At the ωB97M-V//ωB97X-D3(BJ) level, the gas-phase ion-pair dissociation e⁻ + GeHI2 → GeHI⁺ + I⁻ + e⁻ (remark: not checked against measurements) shows a thermochemical threshold energy at 0 K of 7.31 eV.